Crystal  Space group  Functional  Result
orthorhombic Si<sub>5</sub>C  Imm2, orthorhombic  LDA  E<sub>form</sub> 0.1 eV/atom
rhombohedral RbAuF<sub>6</sub>  R-3m, rhombohedral  LDA  elastic tensor component C<sub>13</sub> 16.17 GPa; elastic tensor component C<sub>33</sub> 69.24 GPa; elastic tensor component C<sub>44</sub> 1.29 GPa; ν (Hill average) 0.392; longitudinal wave velocity of the polycrystalline aggregate 2.953 km s⁻¹; transverse acoustic velocity v<sub>T</sub> in polycrystalline form 1.243 km s⁻¹